Simulation summary

Q: What does PBEsol give for YGaAlN3 in Imm2, no. 44 (under biaxial strain of +1.6% in the (001) plane)?
A: The volume is 11.1 Å³ per atom.

Task: estimate the WC result for Si3Ge2Sn in P3m1, no. 156 (under biaxial strain of +1% in the (0001) plane).
Answer: energy relative to the unstrained cell 2.345 meV/atom and mean in-plane stress, positive in tension 1.603 GPa

Q: What does PBEsol give for CdAl11 in Amm2, no. 38?
A: The volume is 16.8 Å³ per atom.

Q: What does PBE+D3(BJ) give for ordered AlAs0.5Sb0.5 in Pmn21, no. 31 (-4.5% uniaxial deformation along [010], cell otherwise fixed) (remark: doubtful)?
A: The hole mass (harmonic mean over directions) is 0.221 m_e.

Task: estimate the r2SCAN result for Zr2SeS in Imm2 (on the lattice of Ti2SeS).
Answer: mean distance to the nearest neighbour 2.532 Å and mean distance from the Zr site to its 6 nearest neighbours 2.543 Å

Q: What does r2SCAN give for a sheet of GeSb2Se4 (remark: doubtful)?
A: The electron affinity is 5.54 eV.

Task: estimate the WC result for TiSi2O6 in C222, no. 21.
Answer: calculated band gap 4.22 eV

Task: estimate the PBEsol result for IrCo2NiAl4 in Pmmm, no. 47 (under biaxial strain of -0.75% in the (001) plane).
Answer: density of states within about 0.2 eV of the Fermi level 0.467 states/eV per atom, spin polarisation near the Fermi level 11.58 %, largest spin moment on one atom 0.238 μB, energy relative to the unstrained cell 1.025 meV/atom and mean in-plane stress, positive in tension -1.495 GPa

Task: estimate the MACE-MPA-0 (machine-learned potential) result for ordered Nb0.5Ta0.5N in P-6m2, no. 187.
Answer: shear modulus (Hill average) 174.5 GPa, Young's modulus (Hill average) 457.5 GPa, elastic constant C11 672.0 GPa, elastic constant C12 279.0 GPa, elastic constant C13 233.7 GPa and elastic constant C33 801.4 GPa

Task: estimate the PBE+D3(BJ) result for ZrSnSe4 in P-3m1.
Answer: volume 25.0 Å³ per atom

Q: What does PBE+U give for BaSrMnSnO6 in P3m1?
A: The volume is 15.3 Å³ per atom.

Task: estimate the PBEsol result for Al4PAs3 in R3m (-1.5% biaxial strain in the (0001) plane) (remark: without LO-TO splitting).
Answer: highest zone-center phonon frequency 438 cm⁻¹